According to HSE06, Gd on the Ga site in GaAl₃P₄ (P4̄3m, #215) (alloy with an ordered atomic arrangement) has a single stable charge state of the dopant of 0.00 e.
At the r²SCAN+rVV10 with HSE06 band edges level, Ga on Bi's site in rhombohedral Bi2Se3 (R-3m) (remark: a further charge may be stable; this method missed its lab check) shows a single stable charge state of the dopant of 0.00 e.
At the DD-RSH-CAM level, Ni on the Zn site in MgZn₇Se₈ (F4̄3m, #216) (ordered-alloy host, Wyckoff position 24g, coordinated by 4 Se atoms (mean bond length 2.46 Å)) (remark: this method missed its lab check) shows a single stable charge state of the dopant of 0.00 e.
At the r²SCAN with HSE06 band edges level, Er on Sc's site in cubic Sc2O3 (Ia-3) (on the 24d site with 6 O neighbours at a mean 2.12 Å) shows a single stable charge state of the dopant of 0.00 e.
According to HSE06, In on the Al site in Al₂SbAs (P4̄m2, #115) (alloy with an ordered atomic arrangement) has a single stable charge state of the dopant of 0.00 e.
At the DD-RSH-CAM level, W on the Ge site in GeSi₃ (P4̄m2, #115) (alloy with an ordered atomic arrangement) (remark: this method missed its lab check) shows a single stable charge state of the dopant of 0.00 e.
According to r²SCAN with HSE06 band edges, Y on the Al site in InAl₃P₄ (P4̄3m, #215) (alloy with an ordered atomic arrangement) has a single stable charge state of the dopant of 0.00 e.
At the r²SCAN with HSE06 band edges level, Hf on Zr's site in ZrO2 (P42/nmc) (remark: a further charge may be stable) shows a single stable charge state of the dopant of 0.00 e.
At the DD-RSH-CAM level, Gd on the Al site in Al₄Sb₃As (P4̄3m, #215) (alloy with an ordered atomic arrangement) shows a single stable charge state of the dopant of 0.00 e.
At the DD-RSH-CAM level, interstitial Li in B4C (Cm) (remark: the carriers may be the host's own; a lower state may be missing; a further charge may be stable; this method missed its lab check) shows a single stable charge state of the dopant of 1 e.